## Mo(110), with half a layer of O in threefold hollows (2×1), surface Mo atom (bonded to O and 10 Mo, and to Cl of the adsorbate; 1.1 Å below the adsorbate-free surface's top heavy atom; one of 4 alike) beside reacted TaCl5 (split into Cl4Ta (on Mo and O) and Cl (on Mo)), coverage 0.89 per nm²
r2SCAN+rVV10 results
remark: other products may be lower
interatomic distance between bonded Mo and O atoms: 2.06 Å
shortest Mo–Mo bond length: 2.60 Å
longest Mo–Mo bond length: 3.23 Å
d(Mo–Cl_ads): 2.59 Å